unmodified nickel (111), ordered monolayer of C6H6O (R-OH → RO* + ½ H2, R = phenyl), 4.81 molecules per nm², 2 per cell by BEEF-vdW on rev-vdW-DF2 geometries (remark: not checked against measurements; uncertain by about 0.2 μB) → change in spin moment of the ferromagnetic slab upon adsorption 0.2 μB per molecule